AuMnS₂ (gold manganese sulfide) [P2/c] was studied in PBEsol, where its density of electronic states g(E) within roughly 0.2 eV on either side of the Fermi level equals 0.386 states/eV per atom, its spin polarization near the Fermi level equals -69.94 %, its modulus of rigidity (Hill average) equals 40.50 GPa, its Young's modulus (Voigt–Reuss–Hill average) equals 108.2 GPa, its maximum local spin moment equals 1.969 μB and its Hill-averaged Poisson ratio equals 0.336.